Calculated properties

| Compound | Case | Method | Remark | E_seg(Be) vs. slab center, negative means segregation is favored [eV per Be] |
|---|---|---|---|---|
| freestanding (001)-oriented ZrO₂ thin film 6 cation layers thick, cut from the ferroelectric orthorhombic Pca2_1 phase | polar axis along c, 1×2 supercell (53 Å²) with 2 OH⁻ adsorbed on the positive surface and 2 H⁺ on the negative surface, 1 Be substituting for Zr and 1 oxygen vacancy, dopants in the outermost cation layer of the positive polar surface | LDA on r2SCAN+rVV10 geometries | the same calculation in r2SCAN+rVV10 missed its lab check; includes a lasting rearrangement of the host; includes a rearrangement of a face with the dopants in the middle | -0.679 |